First-principles data

r2SCAN predicts that the (100) surface of MnNiCu2 in I-4m2 (3.6 Å film) has a ⟨dNN⟩ of 2.421 Å, a z_max − z_min of the slab's atomic positions of 2.234 Å and a shortest interatomic distance of 2.392 Å.

PBEsol predicts that a (11-20) surface slab of ordered Ba0.8Ca0.2Te (roughly 10 Å in thickness, a {110} face of the cubic parent, outermost barium substituted with lead) has an ionisation energy of 5.0 eV.

r²SCAN+rVV10 predicts that a Sb substitutional on Sn (site 2 of 3) in Sn5Te7 in #164 (1 of 15 replaced) has a ΔE_sub of 0.3 eV.

PET-OMAD-S (machine-learned potential) predicts that Mg3Si2 in #127 has a mean atomic volume of 19 A^3/atom.